Calculated properties

W(CO)6 adsorbed on bare W(110) (1.13 nm² cell) was studied in transition-state theory on r2SCAN+rVV10 (remark: the adsorbed molecule has a nearly broken bond), where its activation energy of non-dissociative desorption at 250 °C (Arrhenius) equals 5.59 eV, its log10(ν<sub>des</sub> / s⁻¹) for desorption of the intact molecule at 250 °C equals 19.9, its decadic logarithm of the molecular desorption rate constant in s⁻¹ at 150 °C equals -46.7, its decadic logarithm of the molecular desorption rate constant in s⁻¹ at 250 °C equals -33.9, its decadic logarithm of the molecular desorption rate constant in s⁻¹ at 350 °C equals -25.3 and its decadic logarithm of the molecular desorption rate constant in s⁻¹ at 450 °C equals -19.1.

the reaction Co(acac)2(g) + 2 SiH2I2(g) → CoSi2(s) + 2 CH3CCH(g) + 2 HCHO(g) + 2 CO(g) + H2(g) + 4 HI(g) (acac: acetylacetonate) was studied in rev-vdW-DF2 (remark: this method missed its lab check, putting depositions too far uphill), where its electronic energy of reaction equals 9.34 eV, its Gibbs reaction energy at 200 °C, all gases at 1 bar each equals 2.78 eV, its Gibbs reaction energy at 300 °C, all gases at 1 bar each equals 1.60 eV and its Gibbs reaction energy at 400 °C, all gases at 1 bar each equals 0.42 eV.

Within ωB97M-V//PBE0-D3(BJ), the gas-phase reaction Ga(NEtMe)3 + H2O → Ga(NEtMe)2(OH) + HNEtMe (remark: not checked against measurements; the saddle lies below the separated products; the reactants first form a complex; the barrier from the reactants' complex may be much higher) is found to have a H<sub>TS</sub> − ΣH(separated reactants) at 298 K, one step of -27.7 kJ/mol, a Δ‡G (one step, 298 K, 1 bar, from separated reactants) of 21 kJ/mol, a Δ‡G (one step, 500 K, 1 bar, from separated reactants) of 55 kJ/mol and a Δ‡G (one step, 700 K, 1 bar, from separated reactants) of 88 kJ/mol.

One CH4 molecule in amorphous hydrogenated silicon carbide (a-SiC:H) containing 42 at.% hydrogen (Si<sub>40</sub>C<sub>44</sub>H<sub>60</sub> model) (at one cell's lowest site, centred 2.24 Å from the nearest atom of the undisturbed glass, closest contact H to H 2.03 Å, at rest) was studied in r2SCAN+rVV10 (remark: the glass is a bond-switching model), where its net molecular charge (Bader) equals -0.02 e, its largest bond distance within the molecule equals 1.091 Å, its maximum displacement magnitude among the glass matrix atoms equals 0.20 Å and its strain energy E<sub>strain</sub> of the host glass equals 0.07 eV.

adsorbed WF on Si-terminated tetragonal WSi<sub>2</sub>(112) was studied in RPBE//rev-vdW-DF2 (remark: the same calculation in rev-vdW-DF2 missed its lab check), where its formation energy relative to W(s), HF(g) and H<sub>2</sub>(g) equals -0.83 eV.

A Hf atom (in C6H20GeHfN3O3; bonded to 3 N and O, and to O of the surface) of the adsorbed product of the step Ge-O-H* + Hf(NMe2)4 → Ge-O-Hf(NMe2)3* + HNMe2 (earlier: GeCl4 binds at O-H and loses Cl as HCl, then H2O replaces the grafted group's Cl with OH, releasing HCl (three times)) on (101) face of alpha-cristobalite SiO<sub>2</sub> carrying 4.9 hydroxyls per square nanometre as single silanols (coverage 0.61 per nm²) was studied in r2SCAN on r2SCAN+rVV10 geometries (remark: the product may have lower forms), where its initial-state Bader charge of Hf (no core hole) equals 2.42 e, its Bader charge of Hf with the core hole (hole charge included) equals 2.45 e and its Bader electrons gained by the adsorbate upon core-hole creation (overestimates the charge transfer) equals 0.11.

Within rev-vdW-DF2, the surface reaction SiH<sub>3</sub>N(C(CH<sub>3</sub>)(NCH(CH<sub>3</sub>)<sub>2</sub>))(CH(CH<sub>3</sub>)<sub>2</sub>)(ads) → SiH<sub>2</sub>N(C(CH<sub>3</sub>)(NCH(CH<sub>3</sub>)<sub>2</sub>))(CH(CH<sub>3</sub>)<sub>2</sub>)(ads) + H(ads) on δ-Ni<sub>2</sub>Si(100) with Ni termination (lattice parameters b < a < c) (remark: not checked against measurements) is found to have a ΔE<sub>rxn</sub> (species adsorbed separately) of -0.37 eV.

Within RPBE on r2SCAN geometries, Cu migration by the vacancy mechanism in TaC (Fm-3m) (on Ta's site, paired with a vacancy of Ta) (remark: the same calculation in r2SCAN missed its lab check) is found to have an activation energy of diffusion at a fixed vacancy concentration of 4.08 eV.

Within PBE0-D3(BJ)//ωB97X-D3(BJ), the gas-phase dissociative ionization e⁻ + OCH3 → HCHO + H⁺ + 2 e⁻ (parent molecule: methoxy radical) (remark: not checked against measurements) is found to have a thermochemical threshold at 0 K of 14.70 eV.

Within TASK on r2SCAN geometries, the F-43m GaAs host with cadmium incorporated at 3.12% of the gallium lattice positions (6.9×10²⁰ cm⁻³) (periodic array of neutral dopants, at the undoped r2SCAN lattice, no spin-orbit coupling) (remark: the same calculation in HSE06 missed its lab check) is found to have an increase in the optical gap ΔE<sub>g</sub>,opt (undoped host, rigid bands, equal hole density) of 0.421 eV, a hole optical mass from rigid-band filling of the pure host to the same carrier concentration of 0.400 m_0 and a rigid-band unscreened plasma energy of the pristine host at equal hole density of 1.54 eV.

cubic Ta (Im-3m) (in tension along [111], other stresses relaxed) was studied in PBEsol (remark: past the first instability in r2SCAN), where its true stress at 22.5% tensile strain equals 24.6 GPa, its true stress at 25% tensile strain equals 26.4 GPa, its true stress at 27.5% tensile strain equals 28.0 GPa, its true stress at 30% tensile strain equals 29.2 GPa, its true stress at 32.5% tensile strain equals 29.9 GPa and its true stress at 35% tensile strain equals 30.2 GPa.

The point defect F<sub>i</sub> in wurtzite GaN (P6<sub>3</sub>mc) (charge -1, C3v symmetry, local vibrational mode: the highest of 4 found about its light atoms, mostly of atoms other than the defect's F) was studied in r2SCAN (remark: further local modes may be missing), where its harmonic wavenumber equals 814 1/cm.

A Ga atom (neighbours O at 1.87, 1.89, 1.95 and 1.98 Å; H at 1.93 Å; nearest metal In at 3.03 Å; 1.93 Å from the defect) at an O vacancy holding one H (charge -1; as H on metal; the missing O was bonded to 3 In and 1 Ga; nearest metals In at 1.7 Å, Ga at 2.2 Å, In at 2.2 Å, Ga at 2.5 Å and Ga at 3.5 Å) in amorphous In-Ga-O with In:Ga = 2:1 was studied in r2SCAN (remark: not checked against measurements; a learned potential made the glass; metals trap two of the electrons, and in HSE06 such forms are almost never as stable as charge +1; without the cell's charged background, about 0.2 eV higher per unit of positive charge; with the core hole its sign may differ), where its initial-state contribution to the Ga 1s binding energy shift from the average over Ga atoms in the defect-free film equals 0.49 eV and its Ga 1s binding energy shift without final-state effects, relative to the same atom in the absence of the defect equals 0.56 eV.

The removal of one surface atom as GaF3(g) on hydroxylated β-Ga<sub>2</sub>O<sub>3</sub>(010) surface (5.8 terminal OH nm⁻², 5.8 bridging OH nm⁻²) after substitution of F for 5.8 OH nm⁻² (1.37 nm² cell) was studied in HSE06//r2SCAN+rVV10 (remark: not checked against measurements; an upper bound), where its ΔE<sub>rem</sub> (minimum over sites found, any ligands supplied by the surface) equals 4.42 eV.

The point defect Pt<sub>Ga</sub> in monoclinic InGaZnO<sub>4</sub> (P2/m) (with its cations ordered, net spin 1 μB at charge 0 and 0 μB at charge -1) was studied in HSE06, where its (0/-) defect level above the top of the valence band equals 2.43 eV and its (0/-) defect level below the bottom of the conduction band equals 0.59 eV.

A free-standing (001) slab, 1.7 nm thick, of orthorhombic TiSi<sub>2</sub> (Fddd) (with a the shortest axis and c the longest, 8 atomic layers, with 5.1 H atoms/nm² adsorbed in an ordered layer on the top face) was studied in PBEsol on rescaled r2SCAN geometries (remark: not checked against measurements), where its surface binding energy per adsorbed H atom with respect to ½ H<sub>2</sub> (negative if favourable, not ZPE-corrected) equals -0.24 eV.

the SiHF + F channel of gas-phase SiHF<sub>2</sub> dissociation was studied in B2GP-PLYP-D3(BJ)//ωB97X-D3(BJ) (remark: not checked against measurements), where its dissociation energy at 0 K equals 5.24 eV.

Within rev-vdW-DF2//r2SCAN+rVV10, the reaction PH3(g) → PH2* + H* (dissociative adsorption) at two atoms of one trimer (bare As and bare As) on clean GaAs(111)B-(2×2) surface (1.66 nm² cell) (remark: not checked against measurements) is found to have an E<sub>ads</sub> before reaction (negative = bound) of -0.23 eV and an E(product) − E(separated reactants) of 0.02 eV.

Within HSE06 (partly with r2SCAN force constants) + T-matrix and Boltzmann transport, the point defect Be<sub>Hf</sub> in monoclinic HfO<sub>2</sub> (charge -2, Be relaxed off the site, like an interstitial beside a vacancy, no free-carrier scattering, 1e20 defects/cm³, averaged over directions) (remark: the same calculation in r2SCAN missed its lab check on dopants that give free carriers; the defect's scattering is probably a little low; the host's anharmonic force constants fit less well than usual) is found to have a lattice thermal conductivity at room temperature with defect scattering from force-constant changes only of 9.06 W m-1 K-1.

F adsorbed on Si(110):H, one H per top Si atom (coverage 0.80 per nm²) was studied in r2SCAN+rVV10 (remark: not checked against measurements; a bond of the surface opens), where its E<sub>ad</sub> (negative values indicate attraction to the surface) equals -3.40 eV and its E<sub>ads</sub> (vs. ½ F<sub>2</sub>) equals -2.54 eV.

An In atom (neighbours O at 2.09, 2.13, 2.14, 2.20 and 2.27 Å; nearest metal Zn at 3.22 Å; 3.78 Å from the defect) at an O vacancy (charge +1; the missing O was bonded to 3 In and 1 Ga; nearest metals In at 2.4 Å, In at 2.4 Å, In at 2.6 Å, Ga at 2.9 Å and Zn at 3.1 Å) in amorphous InGaZnO_x (In/Ga/Zn molar ratio 1/2/1) was studied in LAK on r2SCAN geometries (remark: a learned potential made the glass; it may ionize in a larger cell; this form is never the stable one in HSE06), where its s-projected atomic spin population (PAW sphere) equals 0.003 electrons, its p-projected spin density integrated over the atomic PAW sphere equals 0.000 electrons and its on-site d spin population (PAW sphere) equals 0.000 electrons.

Within ωB97M-V//ωB97X-D3(BJ), gaseous SnCl(py) (name: chloro(pyridine)tin) (remark: not checked against measurements) is found to have an AIE of 5.72 eV.

Within r2SCAN, Si3Ge (P-4m2) with In on 0.694% of the Si sites (2.5×10²⁰ cm⁻³) (ordered alloy, periodic array of neutral dopants, site beside 2 Si and 2 Ge, at the undoped r2SCAN lattice, site symmetry mm2, no spin-orbit coupling) (remark: not checked against measurements; another form is close in energy, and other methods may prefer it) is found to have a shift of the valence band maximum on doping, referenced to the host atomic cores of 0.096 eV, a VBM spectral weight of 80 %, an In character of the VBM of 4.7 %, an E<sub>C</sub>(doped) − E<sub>C</sub>(undoped) with the host cores aligned of 0.016 eV, an unfolded spectral weight of the conduction band minimum of 99 % and an In contribution to the conduction band minimum of 0.4 %.

gaseous Si(NH2)(OMe)3 was studied in PBE0-D3(BJ), where its central-atom-to-ligand Si-N distance equals 1.697 Å, its central-atom-to-ligand Si-O distance equals 1.632 Å, its q(Si) of the central atom, IAO equals 1.76 e and its Q<sub>Bader</sub> of the central Si equals 3.25 e.

Within PBE0-D3(BJ), the gas-phase reaction Mo(C2H4)(CO)5 → Mo(CO)5 + C2H4 is found to have a Mo-C bond length to the leaving ligand in the reactant of 2.424 Å, a total bond order to the leaving ligand (Wiberg-Mayer analysis) of 0.59, a total Bader charge of the departing ligand in the reactant complex of -0.07 e and a ΔE<sub>elec</sub> for dissociation into unrelaxed fragments of 152 kJ/mol.

Within RPBE//rev-vdW-DF2, the reaction Ir(acac)3(g) + 9/2 CH3CH2OH(g) → Ir(s) + 21/2 CH3CHO(g) + 3/2 C2H4(g) (acac: acetylacetonate) (remark: this method missed its lab check, putting depositions too far uphill) is found to have an electronic energy of reaction of 3.13 eV, a Gibbs reaction energy at 200 °C, all gases at 1 bar each of -3.47 eV, a Gibbs reaction energy at 300 °C, all gases at 1 bar each of -4.65 eV and a Gibbs reaction energy at 400 °C, all gases at 1 bar each of -5.82 eV.

Within optB88-vdW//rev-vdW-DF2, CNH* dissociation into NH* and C* on the Si-terminated TaSi<sub>2</sub>(10-12) surface (remark: not checked against measurements; the surface itself rearranges) is found to have a ΔE<sub>rxn</sub> (species adsorbed separately) of -0.63 eV.

An O atom (bonded to 4 In; 2.95 Å from the defect) at interstitial H (charge +1; as a hydroxyl; nearest metals In at 2.4 Å, In at 2.6 Å, Ga at 2.7 Å, In at 3.1 Å and In at 3.3 Å) in amorphous InGaZnO_x (In/Ga/Zn molar ratio 2/2/1) was studied in r2SCAN (remark: not checked against measurements; a learned potential made the glass; includes a lasting rearrangement of the glass; without the cell's charged background, about 0.2 eV higher per unit of positive charge; with the core hole its sign may differ), where its initial-state contribution to the O 1s binding energy shift from the average over O atoms in the defect-free film equals -0.44 eV and its O 1s binding energy shift without final-state effects, relative to the same atom in the absence of the defect equals -0.37 eV.

Within r2SCAN+rVV10//rev-vdW-DF2, Ru(tmm)(CO)3 adsorbed on Ru(0001) precovered with 5.0 O per nm² (1.59 nm² cell, tmm: trimethylenemethane) (remark: the same calculation in rev-vdW-DF2 missed its lab check on clean surfaces) is found to have an adsorption energy, with more negative values meaning stronger binding of -3.09 eV.

One He atom in amorphous AlN network (at one cell's lowest site, centred 2.09 Å from the nearest atom of the undisturbed glass, closest contact He to Al 2.13 Å) was studied in r2SCAN+rVV10 (remark: not checked against measurements; a learned potential made the glass), where its insertion energy (from the gas phase, negative when bound) equals 0.65 eV and its ZPE correction to E<sub>sol</sub> equals 0.07 eV.

one In atom on a substrate-free 1H-TaS<sub>2</sub> single layer with an isolated S vacancy in the upper atomic plane of S was studied in rev-vdW-DF2 (remark: the same calculation in r2SCAN+rVV10 missed its lab check), where its transition-state energy relative to the isolated atom, for passage through the sheet equals 1.82 eV, its energy relative to bulk In at the transition state for passing through equals 4.24 eV and its energy relative to an adatom on the pristine sheet at the transition state for passing through equals 5.00 eV.

Within PBE0-D3(BJ) on r2SCAN+rVV10 geometries, one H2 molecule in amorphous GeS<sub>2</sub> network (at one cell's lowest site, centred 3.26 Å from the nearest atom of the undisturbed glass, closest contact H to S 3.18 Å) (remark: not checked against measurements; a learned potential made the glass) is found to have an insertion energy (from the gas phase, negative when bound) of -0.14 eV.